Within r²SCAN+rVV10, a Cl atom (bonded to In; accepting an H bond from O) of intact adsorbed InCl3 on OH-terminated amorphous SiO2 (4.1 OH nm⁻²) (coverage 0.69 per nm²) (remark: one small patch, and a learned potential made the glass; the surface is metastable, as it has a lower form) is found to have a length of the Cl–In bond of 2.38 Å, a H···A distance as acceptor A in O–H···A of 2.22 Å and a height above the topmost non-hydrogen atom of the adsorbate-free surface of 1.7 Å. A Cl atom (bonded to In) of intact adsorbed InCl3 on Ru(0001), with a quarter layer of O in hcp hollows (2×2) (coverage 0.99 per nm²) was studied in r²SCAN+rVV10 (remark: partly dissociated, with a bond stretched by over 18%; at best metastable, as a reacted form is lower), where its length of the Cl–In bond equals 2.30 Å and its height above the topmost non-hydrogen atom of the adsorbate-free surface equals 3.4 Å.